Calculated properties

Task: estimate the DFT-LDA result for Sn2CGe (space group Pmn21, #31).
Answer: near-Fermi-level density of states (DOS, window half-width ≈ 0.2 eV) 0.092 states/eV per atom

Q: What does RPBE give for a (1 1 0)-oriented Al2CoIr surface (space group Fm-3m, #225) (t_film = 16.5 Å)?
A: The near-Fermi-level density of states (DOS, window half-width ≈ 0.2 eV) is 0.369 states/eV per atom.

Task: estimate the optB88-vdW result for a 2D slab of SnNbS4 (space group P2/m, #10) (3 ML).
Answer: near-Fermi-level density of states (DOS, window half-width ≈ 0.2 eV) 0.424 states/eV per atom

Task: estimate the GGA-PBEsol result for a (100) surface slab of InBi (indium bismuthide) (approx. thickness 12 Å, As instead of the outermost Bi) (remark: doubtful).
Answer: near-Fermi-level density of states (DOS, window half-width ≈ 0.2 eV) 0.275 states/eV per atom

Task: estimate the GGA-PBEsol result for a (0 0 1)-oriented surface of NiSi (nickel monosilicide) (space group Pmmn, #59) (t_film = 18.7 Å).
Answer: near-Fermi-level density of states (DOS, window half-width ≈ 0.2 eV) 0.356 states/eV per atom

Task: estimate the GGA-PBE result for a (1 0 0)-oriented ordered W0.4Mo0.6 surface (space group C2/m, #12) (t_film = 12.8 Å).
Answer: near-Fermi-level density of states (DOS, window half-width ≈ 0.2 eV) 0.731 states/eV per atom

Q: What does RPBE give for a (0 0 1)-oriented rock-salt indium phosphide surface (space group Fm-3m, #225) (t_film = 8.2 Å)?
A: The near-Fermi-level density of states (DOS, window half-width ≈ 0.2 eV) is 0.559 states/eV per atom.

Q: What does r²SCAN give for a (1 0 0)-oriented PdPtSi2 surface (space group Pmn21, #31) (t_film = 7.2 Å)?
A: The near-Fermi-level density of states (DOS, window half-width ≈ 0.2 eV) is 0.380 states/eV per atom.

Q: What does GGA-PBE give for a (11-20)-oriented δ1-molybdenum mononitride surface (t_film = 10.1 Å)?
A: The near-Fermi-level density of states (DOS, window half-width ≈ 0.2 eV) is 0.547 states/eV per atom.

Q: What does GGA-PBEsol give for a (11-20)-oriented NbZrCN surface (space group P3m1, #156) (t_film = 4.7 Å)?
A: The near-Fermi-level density of states (DOS, window half-width ≈ 0.2 eV) is 0.744 states/eV per atom.

Task: estimate the GGA-PBEsol result for a (1 0 1)-oriented surface of CuO (cupric oxide) (space group P42/mmc, #131) (t_film = 10.1 Å).
Answer: near-Fermi-level density of states (DOS, window half-width ≈ 0.2 eV) 0.600 states/eV per atom

Task: estimate the GGA-PBEsol result for a (0 0 1)-oriented α-tungsten disilicide surface (t_film = 11.7 Å).
Answer: near-Fermi-level density of states (DOS, window half-width ≈ 0.2 eV) 0.511 states/eV per atom

Q: What does GGA-PBEsol give for a (11-20)-oriented CuAl surface (space group R-3m, #166) (t_film = 8.3 Å) (remark: doubtful)?
A: The near-Fermi-level density of states (DOS, window half-width ≈ 0.2 eV) is 0.486 states/eV per atom.

Task: estimate the PBE+D3 result for Ge3C (space group P3m1, #156).
Answer: near-Fermi-level density of states (DOS, window half-width ≈ 0.2 eV) 0.146 states/eV per atom

Q: What does DFT-LDA give for a (0 0 1)-oriented MnP-type palladium monosilicide surface (space group Pnma, #62) (t_film = 9.1 Å)?
A: The near-Fermi-level density of states (DOS, window half-width ≈ 0.2 eV) is 0.463 states/eV per atom.

Task: estimate the GGA-PBEsol result for the (10-10) surface of Co2NiSi6 (space group P-3m1) (6.5 Å film).
Answer: near-Fermi-level density of states (DOS, window half-width ≈ 0.2 eV) 0.497 states/eV per atom

Q: What does GGA-PBE give for a (11-20)-oriented Ge2SiC surface (space group P3m1, #156) (t_film = 5.2 Å) (remark: doubtful)?
A: The near-Fermi-level density of states (DOS, window half-width ≈ 0.2 eV) is 0.180 states/eV per atom.

Task: estimate the GGA-PBE result for a (001) surface slab of PtBaSi (roughly 10 angstroms thick, using the ordered phase's crystallographic axes, outermost platinum atoms replaced by silver).
Answer: near-Fermi-level density of states (DOS, window half-width ≈ 0.2 eV) 0.463 states/eV per atom

Task: estimate the GGA-PBEsol result for a (1 1 0)-oriented surface of TiN (titanium nitride) (t_film = 7.5 Å).
Answer: near-Fermi-level density of states (DOS, window half-width ≈ 0.2 eV) 0.502 states/eV per atom

Task: estimate the GGA-PBEsol result for a (11-20)-oriented γ-molybdenum monocarbide surface (t_film = 8.7 Å).
Answer: near-Fermi-level density of states (DOS, window half-width ≈ 0.2 eV) 0.463 states/eV per atom

Q: What does GGA-PBEsol give for a (1 1 0)-oriented L10 CuNi surface (t_film = 5.2 Å)?
A: The near-Fermi-level density of states (DOS, window half-width ≈ 0.2 eV) is 1.743 states/eV per atom.

Task: estimate the GGA-PBEsol result for a (0 0 1)-oriented pyrite iridium oxide surface (t_film = 4.9 Å).
Answer: near-Fermi-level density of states (DOS, window half-width ≈ 0.2 eV) 0.807 states/eV per atom

Q: What does GGA-PBEsol give for a (100) surface slab of BiSn (thickness: approx. 9 Å) (remark: doubtful)?
A: The near-Fermi-level density of states (DOS, window half-width ≈ 0.2 eV) is 0.509 states/eV per atom.

Task: estimate the GGA-PBEsol result for a (1 0 0)-oriented FeB-type hafnium monosilicide surface (t_film = 3.4 Å).
Answer: near-Fermi-level density of states (DOS, window half-width ≈ 0.2 eV) 0.883 states/eV per atom